First-principles data

[rev-vdW-DF2//r²SCAN+rVV10] a-Si3N4 with 4.3 NH2/nm² and 4.3 NH/nm², etch step (*N)2Si(OH)2 + H2O(g) → (*N)Si(OH)3 + *NH (H2O breaking the Si-N back bond; once the site has reacted with 1 H2O), at the silicon atom that originally has 1.65 and 1.66 Å Si-O bonds and 1.74 and 1.74 Å Si-N bonds, losing the 1.74 Å bond, 1.16 nm² per cell (remark: r2SCAN+rVV10 missed its lab check on barriers; its edge-sharing tetrahedra may be unusually reactive; one patch of a glass that a learned potential made; one site of one small amorphous model; the surface is metastable, as it has a lower form): activation barrier relative to the adsorbed reactants = 1.47 eV, E(TS) − E(separated reactants) = 0.78 eV, reverse barrier = 1.17 eV
[HSE06-D3(BJ)//r²SCAN+rVV10] Si(110) with H termination away from the reaction site, reaction Cl* + H* → HCl(g) (recombinative desorption) at two top atoms that face each other across a trough (Si-Cl and Ge-H), in-plane supercell area 1.25 nm² (remark: r2SCAN+rVV10 missed its lab check on barriers): activation barrier = 2.71 eV, E_a,rev (from adsorbed products) = 0.09 eV, effective energy barrier including the desorption step (largest climb from any state to any later state) = 2.87 eV
[RPBE//r²SCAN+rVV10] OH-terminated α-cristobalite SiO2(101), 4.9 single SiOH/nm², reaction O-WF5* + H2O + H2O → O-WF4(OH)* + HF + H2O (co-reactant's ligand exchange; following O-H* + WF6 → O-WF5* + HF; the grafted W is bonded to one O of the surface), in-plane supercell area 1.63 nm² (remark: r2SCAN+rVV10 missed its lab check on barriers): forward activation energy, maximum minimum-to-transition-state rise = 1.32 eV, apparent activation energy (TS relative to the separated reactants) = 0.58 eV, reverse activation barrier, largest minimum-to-saddle rise = 1.21 eV
[r²SCAN+rVV10] hydroxylated m-HfO2(-111) (2.3 terminal OH nm⁻², 2.3 bridging OH nm⁻²), reaction O-Ta(NtBu)(NEt2)2* + H2O → O-Ta(NtBu)(NEt2)(OH)* + HNEt2 (co-reactant's ligand exchange; following O-H* + Ta(NtBu)(NEt2)3 → O-Ta(NtBu)(NEt2)2* + HNEt2; the grafted Ta is bonded to two O of the surface), in-plane supercell area 1.31 nm² (remark: this method missed its lab check on barriers; a higher saddle may lie on the way; the barrier may be largely the molecule's release from another site): activation barrier relative to the adsorbed state = 1.08 eV, apparent activation energy (TS relative to the separated reactants) = -0.19 eV, reverse barrier height with respect to an intermediate = 1.03 eV
[RPBE//r²SCAN+rVV10] Ge(111) with a full layer of F, one on each top Ge atom, etch step (*Ge)GeF3 + HCl(g) → *GeH + GeClF3(g) (HCl breaking the last Ge-Ge back bond; once the site has reacted with 2 F2), 1.25 nm² slab cell (remark: r2SCAN+rVV10 missed its lab check on barriers; an adsorbed atom starts beneath the surface; other bonds change too): activation barrier relative to the adsorbed state = 1.98 eV, energy of the transition state relative to the isolated reactants = 2.29 eV, reverse activation barrier relative to the adsorbed products = 2.01 eV, overall activation barrier including product desorption (maximum energy increase from any state to a subsequent one) = 2.29 eV
[HSE06-D3(BJ)//r²SCAN+rVV10] GaAs(110) with adsorbed OH (one per top Ga) and H (one per top As), reaction O-H* + Si2Cl6 → O-Si(SiCl3)Cl2* + HCl (first ligand exchange; SiCl3 = trichlorosilyl), in-plane supercell area 1.35 nm² (remark: r2SCAN+rVV10 missed its lab check on barriers; a lower path may exist): activation barrier relative to the adsorbed state = 0.18 eV, apparent activation energy (TS relative to the separated reactants) = -0.58 eV, E_a,rev (from adsorbed products) = 0.69 eV, effective energy barrier including the desorption step (largest climb from any state to any later state) = 0.23 eV
[RPBE//r²SCAN+rVV10] clean Si(111)-(2×2) adatom reconstruction, reaction SbCl3(g) → SbCl2* + Cl* (dissociative adsorption; SbCl2 goes to the Si rest atom and Cl to the Si adatom) at an adatom and the nearest rest atom (bare Si and bare Si), in-plane supercell area 1.54 nm² (remark: r2SCAN+rVV10 missed its lab check on barriers): activation barrier relative to the adsorbed state = 0.04 eV, apparent activation energy (TS relative to the separated reactants) = -0.02 eV, overall reaction barrier, maximum energy rise from any state to a subsequent state = 0.04 eV
[HSE06-D3(BJ)//r²SCAN+rVV10] amorphous Si2N2O with 1.7 × 10¹⁴ NH2/cm², 3.4 × 10¹⁴ OH/cm² and 3.4 × 10¹⁴ NH/cm², etch step (*NH)2(*O)Si(OH) + HF(g) + H2O(g) → (*NH)(*O)SiF(OH) + *NH2 + H2O(g) (HF breaking the Si-N back bond, with H2O as the proton's relay), at the silicon atom that originally has 1.62 and 1.66 Å Si-O bonds and 1.70 and 1.73 Å Si-N bonds, losing the 1.73 Å bond, 1.18 nm² per cell (remark: r2SCAN+rVV10 missed its lab check on barriers; a higher saddle may lie on the way; its edge-sharing tetrahedra may be unusually reactive; one patch of a glass that a learned potential made; one site of one small amorphous model; the surface is metastable, as it has a lower form): activation barrier relative to the adsorbed reactants = 1.37 eV
[r²SCAN+rVV10] otherwise clean InN(10-10), reaction NH2* → NH* + H* (decomposition of an adsorbed fragment; the group's H moves to a surface N atom that is three or more bonds from its site, and its N atom bonds to a surface In atom that is two bonds from its site) at two bonded surface atoms (In-NH2 and N-H), 1.61 nm² cell (remark: this method missed its lab check on barriers; the surface rearranged as it relaxed): activation barrier = 1.39 eV, reverse barrier = 1.21 eV
[RPBE//r²SCAN+rVV10] otherwise bare GaN(10-10) with its in-plane lattice constants changed by −1.5%, reaction NH3(g) + CH3* → NH2* + CH4(g) (exchange with a surface group; the molecule's H atom bonds to the surface group's C atom, and the rest of the molecule stays on the surface) at a surface Ga atom, with an H-terminated N neighbour, 1.28 nm² supercell (remark: not checked against measurements; a higher saddle may lie on the way; the barrier may be largely the molecule's release from another site; the saddle covers only a later part of the step): activation barrier relative to the adsorbed state = 1.48 eV, apparent activation energy (TS relative to the separated reactants) = 0.46 eV
[ωB97M-V//r²SCAN+rVV10] bare a-Al2O3 slab, ligand transfer O* + CF4 → O-CF3* + F*, which hands F to a top Al atom (originally bonded to 3 O), 1.11 nm² slab cell (remark: not checked against measurements; one patch of a glass that a learned potential made): activation barrier relative to the adsorbed state = 1.80 eV, energy of the transition state relative to the isolated reactants = 1.51 eV, reverse barrier = 3.95 eV, overall activation energy, taken as the largest climb from any state to a later one = 1.80 eV
[r²SCAN+rVV10] amorphous Al2SiO5, reaction Al-O + HBr → Al-Br + H-O of one molecule with one Al-O bond, at the bond with the lowest transition state found (remark: barely checked against measurements; a learned potential made the glass; probably about 0.2 eV too low, to judge by coupled cluster on molecules; the search is unsure in glasses with a metal; the molecule may have easier ways to react): E_a (from the molecule's lowest state next to the bond) = 0.41 eV
[RPBE//r²SCAN+rVV10] InF3(01-12) surface, ligand transfer F* + SiHCl(CH3)2 → H* + SiFCl(CH3)2, which hands H to a top In atom (originally bonded to 6 F), 1.17 nm² slab cell (remark: r2SCAN+rVV10 missed its lab check on barriers; other bonds change too): activation barrier relative to the adsorbed state = 0.28 eV, energy of the transition state relative to the isolated reactants = 0.50 eV, reverse activation barrier relative to the adsorbed products = 0.82 eV, overall activation barrier including product desorption (maximum energy increase from any state to a subsequent one) = 0.50 eV
[r²SCAN+rVV10] fluorinated β-phase Ga2O3(010) with 11.6 F per square nanometre, ligand transfer F* + SiCl(CH3)3 → Cl* + SiF(CH3)3, which hands Cl to a top Ga atom (originally bonded to 3 F and 2 O), 1.37 nm² slab cell (remark: this method missed its lab check on barriers; the surface is metastable, as it has a lower form): activation barrier relative to the adsorbed state = 0.68 eV, energy of the transition state relative to the isolated reactants = -0.37 eV, reverse activation barrier relative to the adsorbed products = 1.36 eV
[r²SCAN+rVV10] H-covered Ge(001)-2×1, reaction Ge2H6(g) + H* → GeH3* + GeH4(g) (exchange with a surface group; the molecule's Ge atom gives one of its own H atoms to the leaving group, and takes the surface's) at a surface Sn atom next to Ge, in-plane supercell area 2.56 nm² (remark: not checked against measurements; a lower path may exist): activation barrier relative to the adsorbed state = 1.61 eV, apparent activation energy (TS relative to the separated reactants) = 1.26 eV, effective energy barrier including the desorption step (largest climb from any state to any later state) = 1.61 eV
[RPBE//r²SCAN+rVV10] LiF(100), ligand transfer F* + PCl3 → Cl* + PFCl2, which hands Cl to a top Li atom (originally bonded to 5 F), 1.18 nm² cell (remark: r2SCAN+rVV10 missed its lab check on barriers; the saddle covers only part of the step): activation barrier relative to the adsorbed state = 1.47 eV, energy of the transition state relative to the isolated reactants = 1.71 eV